First-principles data

compound & system & theory & remark & core-level O 1s binding-energy shift (relative to its element's mean in the defect-free film) [eV] \\
\hline
amorphous InGaZnO$_4$ & O atom (neighbours Ga at 1.85 Å (which has 4 O), In at 2.08 Å (3 O), In at 2.26 Å (6 O); 3.91 Å from the defect) at an O vacancy holding one H (charge -1; as H on metal; the missing O was bonded to 1 In and 3 Zn; nearest metals Zn at 1.7 Å, Zn at 1.9 Å, Zn at 2.6 Å, In at 3.1 Å and Ga at 3.3 Å) & r2SCAN ΔSCF & not checked against measurements; a learned potential made the glass; metals trap two of the electrons, and in HSE06 such forms are almost never as stable as charge +1; without the cell's charged background, about 0.2 eV higher per unit of positive charge & -0.98 \\